CaAg2Se2 (space group P-3m1), (11-20) surface, 4.3 Å film by r²SCAN+D4 (remark: doubtful: it includes the strain energy of another functional's geometry) => surface energy 0.61 J/m²
Ca-Ru-Ni-Ga compound CaRuNiGa2 (space group I-4m2), (100) slab, 6.2 Å thin film by r2SCAN => work function 3.99 eV
Y-Ir compound YIr3 (space group C2/m) by PBEsol (remark: without LO-TO splitting) => highest zone-center phonon frequency 240 cm⁻¹
TiVO4 (space group Pmc21), (010) surface, 8.7 Å film by PBEsol => surface energy 1.43 J/m²
Pd-Cu-Zn compound PdCu5Zn6 (space group Cmmm) by HISS => density of states within about 0.4 eV of the Fermi level 0.211 states/eV per atom
scandium orthotantalate (space group I4_1/a) by LDA (remark: doubtful: it includes the strain energy of another functional's geometry) => formation energy -3.53 eV per atom
Ru-Ir-Ni-Al compound Ru4IrNiAl4 (space group P4mm), (110) slab, 4.1 Å thin film by HSE06 => work function 4.78 eV
ordered Sc2CS0.5Te0.5 (space group Amm2) by r2SCAN => lattice constant a 12.60 Å, lattice constant b 3.504 Å, lattice constant c 6.068 Å, density 4.507 g/cm³, mean distance to the nearest neighbour 2.462 Å, mean distance from Te to its 6 nearest neighbours 2.964 Å
barium zirconium phosphide BaZrP2 (space group R-3m), (11-20) slab, 3.9 Å thin film by TM => ionization potential 3.81 eV
Sc-Ni-Cu compound Sc2Ni5Cu5 (space group Pmmm) by SCAN+rVV10 => density of states within about 0.4 eV of the Fermi level 0.694 states/eV per atom
ordered Ga0.5Al0.5Sb0.5As0.5 (space group Cm) by evGW0@PBEsol => calculated band gap 0.93 eV
plumbic oxide (space group Pnma), substitutional Co on the Pb site (Co_Pb), substitution level 1/8 by HSEsol => density of states within about 0.4 eV of the Fermi level 0.011 states/eV per atom, net spin moment of the cell 1 μB, largest spin moment on one atom 0.906 μB
AgGe2As3 (space group Cc), (010) surface, 18.3 Å film by r2SCAN => work function 4.82 eV
osmium disilicide(110) surface (space group Cmce), 9.5 Å thin film by TM (remark: doubtful: it includes the strain energy of another functional's geometry) => surface energy 1.95 J/m²
Fe5O8 (space group C2/m), (100) surface, 4.8 Å film by LDA+U => net magnetic moment 1.69 μB per atom
yttrium manganese germanide YMnGe (space group Pnma), neutral Mn vacancy (V_Mn), vs. pure elements, 24 atoms/cell by HSE06 (remark: doubtful: it includes the strain energy of another functional's geometry) => formation energy 0.86 eV